Q: What does N12 give for a Co atom occupying a Rh lattice site in orthorhombic SrRhAuGa2 in Cmme (1 in 6)?
A: The density of electronic states g(E) within roughly 0.4 eV on either side of the Fermi level is 0.429 states/eV per atom.

Q: What does r²SCAN-L give for Co2ZrSi2 in I4/mmm?
A: The density of electronic states g(E) within roughly 0.4 eV on either side of the Fermi level is 0.559 states/eV per atom.

Q: What does GGA-PBEsol give for tetragonal VSnO4 in I41md?
A: The density of electronic states g(E) within roughly 0.4 eV on either side of the Fermi level is 0.345 states/eV per atom, the spin polarization near the Fermi level is 96.43 % and the maximum site-projected spin moment is 0.862 μ_B.

Q: What does r²SCAN+SOC give for a neutral C self-interstitial in tetragonal Hf4ZrCN4 in I4mm (50-atom cell)?
A: The density of electronic states g(E) within roughly 0.4 eV on either side of the Fermi level is 0.251 states/eV per atom.

Q: What does r²SCAN give for a neutral Ge vacancy (site 1 of 4) in GeSiC in P1 (48-atom cell)?
A: The density of electronic states g(E) within roughly 0.4 eV on either side of the Fermi level is 0.117 states/eV per atom.

Task: estimate the GGA-PBEsol result for a neutral Si monovacancy in hexagonal Zr4C3Si in P63/mmc (64-atom cell) (remark: doubtful).
Answer: density of electronic states g(E) within roughly 0.4 eV on either side of the Fermi level 0.256 states/eV per atom

Q: What does v2-sregTM give for a neutral H interstitial defect in monoclinic CaNbSi2O7 in C2 (33-atom cell)?
A: The density of electronic states g(E) within roughly 0.4 eV on either side of the Fermi level is 0.455 states/eV per atom.

Task: estimate the HSE result for LaCu3Ga4 in P4/mmm.
Answer: density of electronic states g(E) within roughly 0.4 eV on either side of the Fermi level 0.383 states/eV per atom

Task: estimate the optPBE-vdW result for orthorhombic Ti8In19Hg in Cmmm (remark: doubtful: the average over energy may be far from the value at the Fermi level itself, and can even change the other way).
Answer: density of electronic states g(E) within roughly 0.4 eV on either side of the Fermi level 0.721 states/eV per atom

Task: estimate the GGA-PBEsol result for P substituting for Te in In3SbTe2 in C2/m (1 in 10).
Answer: density of electronic states g(E) within roughly 0.4 eV on either side of the Fermi level 0.305 states/eV per atom

Q: What does GGA-PBEsol give for a Re atom occupying a Pd lattice site (site 2 of 2) in TiAl3-type Pd3In in I4/mmm (1 in 24)?
A: The density of electronic states g(E) within roughly 0.4 eV on either side of the Fermi level is 0.601 states/eV per atom.

Task: estimate the HISS result for a Re atom occupying a Pt lattice site (10-fold site) in orthorhombic Pt3Ge2 in Cmcm (16.7% Re).
Answer: density of electronic states g(E) within roughly 0.4 eV on either side of the Fermi level 0.278 states/eV per atom